Q: What does r2SCAN meta-GGA give for V3Ag2 in No. 69?
A: The lattice parameter a is 4.274 Å, the unit cell dimension b is 4.279 Å, the lattice parameter c is 16.28 Å, the volumetric mass density is 8.224 g/cc, the average nearest-neighbor distance is 2.625 Å and the average distance between V and its 8 nearest neighbours is 2.597 Å.

Task: estimate the N12 result for VMo3 in No. 71.
Answer: electronic density of states near the Fermi level (within about 0.2 eV) 0.540 states/eV per atom and mean Fermi speed 6.560 10⁵ m/s

Q: What does HISS give for the (110) surface of L21 TaCo2Al (8.3 Å slab)?
A: The electronic density of states near the Fermi level (within about 0.2 eV) is 0.255 states/eV per atom, the DOS spin polarization near EF is 39.76 % and the largest on-site spin moment is 1.639 μB.

Q: What does DFT-LDA give for a sheet of Zr2Pt3Se10 in No. 12 (2-layer)?
A: The directionally averaged hole effective mass (harmonic mean) is 2.362 m_e.